Calculated properties

crystal, space group, case, method, result
ScCoAl, P-62m, -, r2SCAN meta-GGA, density of states at the Fermi level 0.55 per eV per atom
Er3Cu4Sn4 intermetallic, C2/m, -, r2SCAN meta-GGA, avg. Bader charge (Er) 1.55 e; avg. Bader charge (Cu) -0.38 e; avg. Bader charge (Sn) -0.78 e
Zr4MnPd intermetallic, P4/mcc, -, r2SCAN meta-GGA, formation energy per atom -0.23 eV/atom
K2LiP, Cmcm, -, HSE06 hybrid DFT, calculated lowest direct bandgap 1.87 eV; calculated E_gap with SO coupling 1.61 eV
zirconium monoarsenide, R3m, -, r2SCAN meta-GGA, 4d orbital population per Zr atom (occupied states) 3.1; occupied Zr 4d band centre relative to E_F -3.00 eV; 4s orbital population per As atom (occupied states) 1.5; occupied As 4s band centre relative to E_F -11.69 eV; 4p orbital population per As atom (occupied states) 3.8; occupied As 4p band centre relative to E_F -3.75 eV
yttrium silver sulfide (YAgS2), P2/m, -, r2SCAN meta-GGA, K_0 55 GPa
BaPtBiSb, Cmcm, -, r²SCAN+rVV10, magnitude of the Bi quadrupole coupling constant 700 MHz; highest Bi NQR frequency 112 MHz; zz component of the Sb electric-field-gradient tensor in its principal axis system -16.1 ×10²¹ V/m²; η of the EFG at Sb 0.27; magnitude of the Sb quadrupole coupling constant 212 MHz; highest Sb NQR frequency 62.7 MHz
PuP2IO8, C2/m, -, r²SCAN+U, net spin moment 0.00 μB/atom
indium chromium zirconium sulfide (InCrZrS3), Cmcm, -, r2SCAN meta-GGA, atomic volume 21.1 Å³ per atom
C14H10CdN12S2, P21/c, -, r²SCAN+rVV10, ratio of bulk modulus to shear modulus 2.40; speed of longitudinal sound waves 3.66 km/s; transverse speed of sound 1.90 km/s; v_m 2.12 km/s; θ_D 281 K; κ_min 0.82 W/m-K
potassium tin bromide (K3SnBr6), R-3, Sn-119 Mossbauer data, r²SCAN+rVV10, mean isomer shift δ with respect to CaSnO3 or SnO2 2.65 mm/s
BaPt(AsO4)2, P-3, -, r²SCAN shifted to the HSE06 gap, n(E ⊥ c) at 589 nm 1.99; refractive index n_c at 589 nm 2.01
thallium magnesium cadmium fluoride (Tl3MgCd2F9), P-3m1, -, r2SCAN meta-GGA, 6s orbital population per Tl atom (occupied states) 1.9; Tl 6s-band center vs. VBM (occupied states) -1.77 eV; 6p orbital population per Tl atom (occupied states) 0.5; Tl 6p-band center vs. VBM (occupied states) -2.60 eV; 4d orbital population per Cd atom (occupied states) 9.9; Cd 4d-band center vs. VBM (occupied states) -5.34 eV
tetradymite (Bi2Te2S), R-3m, -, r²SCAN+rVV10, average Bader volume of Bi 25.3 Å³; average Bader volume of Te 41.0 Å³; average Bader volume of S 27.0 Å³
KCu2(SO4)2(OH)·H2O, Cm, -, r²SCAN shifted to the HSE06 gap, refractive index n (λ → ∞) 1.66; high-frequency dielectric constant 2.76; real part of the complex refractive index at 589 nm 1.68; static electronic birefringence 0.110; optical birefringence at 589 nm 0.125; Abbe value 41
yttrium iron palladium carbide (Y2FePdC), P4/mmm, -, r2SCAN meta-GGA, resistivity–mean free path product along the worst axis 18.4 ×10⁻¹⁶ Ω m²
platinum indium bismuth selenide (PtIn2Bi2Se2), C2/m, -, r²SCAN+rVV10, avg. Bader charge (Pt) -1.05 e; avg. Bader charge (In) 0.90 e; avg. Bader charge (Bi) 0.48 e; avg. Bader charge (Se) -0.85 e
barium manganese tin selenide (BaMnSnSe4), Fdd2, -, r²SCAN+rVV10, m_e*[010] 1.6 m₀; electron effective mass along [001] 2.3 m₀; conduction-band effective mass along a 2.3 m₀
barium hexahydroxostannate, P21/c, -, HSE06 hybrid DFT, calculated energy band gap 5.65 eV
Ba2Ca(BO3)2, R-3m, -, HSE06 hybrid DFT, calculated energy band gap 6.01 eV
sodium bismuth molybdenum fluoride (Na2BiMoF8), P2/m, -, r²SCAN+U shifted to the HSE06 gap, refractive index n (λ → ∞) 1.66; high-frequency dielectric constant 2.76; real part of the complex refractive index at 589 nm 1.69; static electronic birefringence 0.057; optical birefringence at 589 nm 0.061; energy at which direct absorption first reaches 1 per micrometre 4.63 eV
calcium gold antimonide (Ca2AuSb), P4/mmm, -, r²SCAN+rVV10, bandwidth of hyperbolic dispersion 0.90 eV; avg. Im ε_inter for λ from 800 to 2500 nm 15
niobium palladium boride (NbPdB), Cmcm, -, r2SCAN meta-GGA, 4d orbital population per Nb atom (occupied states) 4.0; occupied Nb 4d band centre relative to E_F -3.26 eV; 4d orbital population per Pd atom (occupied states) 9.2; occupied Pd 4d band centre relative to E_F -3.40 eV; 2p orbital population per B atom (occupied states) 2.5; occupied B 2p band centre relative to E_F -4.75 eV
Rh4AuZn5 intermetallic, P4/mmm, -, r2SCAN meta-GGA, density of states at the Fermi energy including spin-orbit interaction 0.34 per eV per atom